Computed values

LAK on r²SCAN geometries predicts that a Ga atom (bonded to 5 O at 1.84 to 2.08 Å) in amorphous In-Ga oxide (In:Ga = 1:5) (defect-free, quenched sample 7) (remark: such values missed their lab check; a learned potential made the glass; the sign means little, as η is near 1) has a quadrupole coupling C_Q of ⁷¹Ga of -21.7 MHz.
HSE06 on r²SCAN geometries gives a Ga atom (bonded to 4 O; 3.81 Å from the defect) at an O vacancy holding one H (charge -1; as H on metal; the missing O was bonded to 1 In and 3 Ga; nearest metals Ga at 1.4 Å, Ga at 2.0 Å, Ga at 2.3 Å, In at 3.1 Å and Ga at 3.3 Å) in amorphous indium-gallium oxide (1:2 In:Ga) (remark: such values missed their lab check; a learned potential made the glass; metals trap two of the electrons, and in HSE06 such forms are almost never as stable as charge +1) a quadrupole coupling C_Q of ⁷¹Ga of 17.3 MHz.
HSE06 on r²SCAN geometries gives a Ga atom (neighbours O at 1.89, 1.94, 1.94 and 1.97 Å; H at 1.65 Å; nearest metal Ga at 2.79 Å; 1.65 Å from the defect) at interstitial H (charge -1; as H on metal; nearest metals Ga at 1.7 Å, Ga at 1.8 Å, Ga at 2.6 Å, Ga at 2.9 Å and Ga at 3.2 Å) in amorphous Ga2O3 (remark: such values missed their lab check; a learned potential made the glass; usually not the lowest form at this charge) a quadrupole coupling C_Q of ⁷¹Ga of 16.3 MHz and a field-gradient asymmetry η of 0.84.
LAK on r²SCAN geometries predicts that a Ga atom (bonded to 4 O; 3.48 Å from the defect) at an O vacancy (charge 0; the missing O was bonded to 2 Ga and 1 Zn; nearest metals Ga at 1.2 Å, Ga at 1.5 Å, Zn at 2.7 Å, Ga at 3.5 Å and Zn at 3.6 Å) in amorphous gallium-zinc oxide (2:1 Ga:Zn) (remark: such values missed their lab check; a learned potential made the glass; includes a lasting rearrangement of the glass) has a quadrupole coupling C_Q of ⁷¹Ga of 11.2 MHz.
HSE06 on r²SCAN geometries predicts that a Ga atom (bonded to 5 O; 2.84 Å from the defect) at interstitial H (charge -1; as H on metal; nearest metals Ga at 1.5 Å, Ga at 2.4 Å, Ga at 2.8 Å, Ga at 3.1 Å and Ga at 3.3 Å) in amorphous InGaZnO_x (In/Ga/Zn molar ratio 2/3/1) (remark: such values missed their lab check; a learned potential made the glass; usually not the lowest form at this charge; includes a lasting rearrangement of the glass) has a quadrupole coupling C_Q of ⁷¹Ga of -23.7 MHz.
LAK on r²SCAN geometries predicts that a Ga atom (bonded to 5 O at 1.83 to 2.05 Å) in amorphous gallium-zinc oxide (5:1 Ga:Zn) (no defects, quench #4) (remark: such values missed their lab check; a learned potential made the glass) has a quadrupole coupling C_Q of ⁷¹Ga of 13.7 MHz.
LAK on r²SCAN geometries predicts that a Ga atom (bonded to 4 O at 1.81 to 1.86 Å) in amorphous In-Ga-Zn oxide (In:Ga:Zn = 1:4:1) (defect-free, quenched sample 4) (remark: such values missed their lab check; a learned potential made the glass) has a quadrupole coupling C_Q of ⁷¹Ga of -14.9 MHz.
LAK on r²SCAN geometries gives a Ga atom (bonded to 5 O; 2.54 Å from the defect) at interstitial H (charge -1; as H on metal; nearest metals Ga at 1.6 Å, Ga at 2.5 Å, Zn at 2.7 Å, Ga at 2.8 Å and Zn at 3.0 Å) in amorphous gallium-zinc oxide (1:1 Ga:Zn) (remark: such values missed their lab check; a learned potential made the glass; usually not the lowest form at this charge; includes a lasting rearrangement of the glass) a quadrupole coupling C_Q of ⁷¹Ga of -10.4 MHz.